Simulation summary

PBE+D3(BJ) predicts that a sheet of WSSe [R3m] (2 layers) (remark: doubtful) has an E$_{vac}$ − E$_{VBM}$ of 4.3 eV.
Experiment gives TiSi2 (Fddd) a work function of 3.95 eV. LDA gives the (010) facet of C54 TiSi$_2$ [No. 70] (film 10.2 angstroms in thickness) a work function Φ of 4.8 eV.
revPBE gives WNbS$_4$ [No. 187] a DOS within ~0.4 eV of E$_F$ of 0.361 states/eV per atom.
r2SCAN predicts that SiCO4 [C2221] has a m$_e$* of 0.54 m_e.
PBE predicts that the (11-20) surface of Ni2Al5 [R-3m] (4.3 Å film) has an E$_{surf}$ of 1.3 J/m².
LDA predicts that rhombohedral AlPrO$_3$ (remark: doubtful) has a DOS within ~0.4 eV of E$_F$ of 1.392 states/eV per atom and a spin polarization ratio near the Fermi energy of 100 %.
PBE0@PBE predicts that GeSi$_2$N$_4$ [No. 11] has a theoretical energy band gap of 6.0 eV.
PBEsol gives CuO [No. 186] a lattice parameter a of 3.073 angstrom and a length of lattice vector c of 5.364 angstrom.
PET-OMat-S+D3(BJ) (machine-learned potential) predicts that a sheet of GeAsSe [Pnna] (1 layer) has a formation energy of 0.0 eV per atom.
PBE predicts that the (0001) facet of BiAlV [No. 151] (film 12.1 angstroms in thickness) (remark: doubtful) has an average nearest-neighbor distance ⟨d$_{NN}$⟩ of 2.704 angstrom, a z$_{max}$ − z$_{min}$ of the slab's atomic positions of 10.97 angstrom and a smallest interatomic separation of 2.521 angstrom.
Measurements on the (110) surface of GaSb (F-43m) find an ionisation energy of 4.76 eV (single crystal, (110) face, photoelectric threshold). HSE06@PBE predicts that the (110) facet of cubic GaSb (film 8.6 angstroms in thickness) has an E$_{vac}$ − E$_{VBM}$ of 4.8 eV.
PBE gives a neutral N vacancy (next to 4 Sc and 2 Ti) in TiScN$_2$ [No. 59] (cell size N$_{atoms}$ = 32) an average outward breathing displacement of the defect's nearest neighbours of 0.078 angstrom and a largest displacement magnitude among host-lattice atoms of 0.110 angstrom.